Simulation summary

Crystal  Case  Theory  Remark  Excess stress per face along the cell's 5.01 Å edge (positive if tensile) [N/m]  Excess stress per face perpendicular to the cell's 5.01 Å edge (positive if tensile) [N/m]  Magnitude of the shear excess stress per face along the cell's 5.01 Å edge [N/m]
a free-standing (101) film of 8 cation layers cut from polar orthorhombic (Pca21) HfO2  polar axis c, with 3 × (O added as a peroxide) on each face per 36 Å² cell  r2SCAN+rVV10  not checked against measurements; includes the effect of the field from its faces' net charge  -1.86  4.28  0.76